DFT results

compound  method  remark  harmonic free energy of adsorption at 10 Pa (200 °C) [eV]  harmonic free energy of adsorption at 10 Pa (300 °C) [eV]  harmonic free energy of adsorption at 10 Pa (400 °C) [eV]
CH3CH(CH3)CH(CH3)CH3(ads) on Ru(10-11)  r²SCAN+rVV10//rev-vdW-DF2  the same calculation in rev-vdW-DF2 missed its lab check on binding energies  0.18  0.42  0.66
CH3NCH2 adsorbed on Si-terminated tetragonal MoSi2(112)  r²SCAN+rVV10//rev-vdW-DF2  the same calculation in rev-vdW-DF2 missed its lab check on binding energies  -0.46  -0.18  0.09
NO(ads) on Mo(111)  rev-vdW-DF2  this method missed its lab check on binding energies  -2.31  -2.05  -1.80
SiCl4 adsorbed on Si-terminated C49-TiSi2(021) (axes a < c < b)  rev-vdW-DF2  this method missed its lab check on binding energies  0.82  1.05  1.28